Computed values

formula  space group  case  functional  remark  result
rutile (TiO2)  -  Ti-site vacancy (V(Ti)), total magnetization (μB): 1 for q = -3, 0 for q = -4  DD-r2SCAN  one charge is never the lowest (negative U); depends on the cell's size; the host also self-traps holes; such values missed their lab check  vertical excitation energy from the VBM to the defect level, initial charge state -3 1.95 eV
ordered Hf0.5Zr0.5O2  Pc, #7  substitutional S impurity at the O site (S(O)), O site, CN = 2 Hf + 1 Zr, ⟨d⟩ = 2.11 Å, M = 0 μB (q = +2) and 1 μB (q = +1), metastable geometry for q = +1  DFT (r2SCAN)  one charge is never the lowest (negative U); the host also self-traps holes; such energies were too low in their lab check  vertical excitation energy from the VBM to the defect level, initial charge state +2 4.18 eV